DFT results

[ensemble Monte Carlo (on r²SCAN's valleys corrected by HSE06)] Ge5O12Sn (space group P-31m), bands: hse06, direction: fastest, kelvin: 300, field: 300, length: 50: mean electron velocity over the first 50 nm of travel (E = 300 kV/cm) = 2.45 10⁷ cm/s, electron mobility parallel to the electric field (Monte Carlo) = 460 cm²/Vs
[ensemble Monte Carlo (on r²SCAN's valleys corrected by HSE06)] BiO3Y (space group P4/nmm), bands: hse06, direction: fastest, kelvin: 300, field: 300, length: 50 (remark: with imaginary phonons left out): mean electron velocity over the first 50 nm of travel (E = 300 kV/cm) = 2.27 10⁷ cm/s, electron mobility parallel to the electric field (Monte Carlo) = 240 cm²/Vs